Calculated properties

- amorphous HfO2 surface with an OH density of 6.7 nm⁻², reaction Hf(NMe2)4 → HfC8H24N4(H)* (in which the surface's O-H bond parts, with what it took from the surface in brackets; Hf(NMe2)4 = tetrakis(dimethylamido)hafnium) at a full inhibitor layer of isopropanol (bound by iPrOH + OH* → C3H7O* + H2O; 5.0 per nm²), less one molecule per cell,, 1.19 nm² cell, gas at 10 Pa: transition-state theory on r2SCAN+rVV10 (remark: not checked against measurements; one patch of a glass that a learned potential made; with estimated vibrations) activation energy for reaction out of the adsorbed state from the Arrhenius equation at 250 °C 0.96 eV, log10 of the prefactor of the reaction from the adsorbed state in s⁻¹ at 250 °C 9.9, decadic logarithm of the rate coefficient in s⁻¹ for reaction out of the adsorbed state at 250 °C 0.6, log10 of the site-normalized forward reaction rate in s⁻¹ at 250 °C, treating the reaction as irreversible -10.9
- TiN(111), with a full layer of O in the places of the next N, and H on one O in three, carrying the product of Ru(chd)(CO)3 → Ru(chd)(CO)2* + CO, reaction Ru(chd)(CO)2* + H2 → RuH(chd)(CO)2* + H* (with that H on an atom that held the fragment), 0.93 nm² cell: r2SCAN+rVV10 (remark: not checked against measurements) transition-state energy relative to the adsorbed state 0.57 eV, transition-state energy relative to the separated reactants 0.46 eV, largest barrier from any local minimum along the path 0.67 eV
- amorphous SiO2 surface with an OH density of 4.1 nm⁻², reaction O-[C5H10F3Si]* + MoO2Cl2 → O-MoOCl2(O[C5H10F3Si])* at a full inhibitor layer of (dimethylamino)dimethyl(3,3,3-trifluoropropyl)silane (bound by SiMe2(C2H4CF3)(NMe2) + H* → SiC5H10F3* + C2H7N; 2.1 per nm²), 1.45 nm² cell: r2SCAN+rVV10 (remark: not checked against measurements; one patch of a glass that a learned potential made; the slab has a lower form) energy of the adsorbed products relative to the separated reactants -0.36 eV
- clean W(110), reaction C4H10N* + H2O → BuNH2 + OH* at a full inhibitor layer of butylamine (bound by BuNH2 → C4H10N* + ½ H2; 6.1 per nm²), 1.48 nm² cell: r2SCAN+rVV10 Bader net atomic charge of the reacting N at the saddle point -1.23 e, Bader net atomic charge of the reacting O at the saddle point -1.24 e, Bader net atomic charge of the reacting H at the saddle point 0.60 e
- clean Cu(111), reaction Ir(MeCp)(chd) → C12H14Ir* + H* (by C-H scission; Ir(MeCp)(chd) = (1,3-cyclohexadiene)(methylcyclopentadienyl)iridium), 0.88 nm² cell: r2SCAN+rVV10 C–H separation at the saddle point for the bond that breaks 1.73 Å, lower bound for the imaginary normal-mode frequency of the first-order saddle point 927 1/cm
- Ru(0001) surface covered by a quarter monolayer of oxygen on hcp sites in a (2×2) pattern, tricarbonyl(trimethylenemethane)ruthenium adsorbed on a full inhibitor layer of (dimethylamino)trimethylsilane (bound by SiMe3(NMe2) → SiC3H9* + C2H6N*; 1.1 per nm²), 1.76 nm² cell, gas at 10 Pa: transition-state theory on optB88-vdW//r2SCAN+rVV10 (remark: not checked against measurements; the inhibitors move aside, over an unknown barrier; with estimated vibrations) base-10 logarithm of the equilibrium fractional coverage of the intact adsorbate at 250 °C, without reactions -3.2